First-principles data

SrPbHfTiO6 [Pmm2, no. 25] by SevenNet-l3i5 (machine-learned potential) (remark: doubtful: the cell and its end members may not have kept one structure) -> mixing energy relative to Pb2HfTiO6 and Sr2HfTiO6 in the P4mm structure 2.778 meV atom⁻¹